{"compound": "Ta-doped Σ5 (310)[001] symmetric tilt grain boundary of bcc W", "system": "one solute atom per 0.79 nm²", "method": "RPBE", "remark": "the same calculation in r2SCAN missed its lab check", "segregation energy from a substitutional site in bulk W (negative if bound) (most stable site) [eV]": -0.12}